Calculated properties

ferroelectric orthorhombic HfO2, Sr–Sr complex (Sr_{Hf}–Sr_{Hf}), global-minimum configuration found for each charge state | DFT (r2SCAN) (remark: the supercell may bias an open shell's anisotropy; not checked against measurements) | lowest principal value of the elastic dipole (positive if it expands the crystal) (charge 0) 29.7 eV | middle principal value of the elastic dipole (positive if it expands the crystal) (charge 0) 39.9 eV | highest principal value of the elastic dipole (positive if it expands the crystal) (charge 0) 46.0 eV
4H-SiC (space group P6_3mc), C–Ga complex (C_{Si}–Ga_{Si}), global-minimum configuration found for each charge state | DFT (r2SCAN) (remark: not checked against measurements) | lowest principal value of the elastic dipole (positive if it expands the crystal) (charge 0) -13.5 eV | middle principal value of the elastic dipole (positive if it expands the crystal) (charge 0) -5.6 eV | highest principal value of the elastic dipole (positive if it expands the crystal) (charge 0) -5.3 eV